DFT results

Q: What does GGA-PBEsol give for a Mn-for-Sc substitution in ScFe2CP (#63) (1/6 substitution)?
A: The DOS within ~0.4 eV of E_F is 0.643 states/eV per atom, the spin polarization near the Fermi level is -1.70 %, the total spin magnetic moment of the cell is 3.817 μ_B and the maximum spin magnetic moment on a single atom is 3.180 μ_B.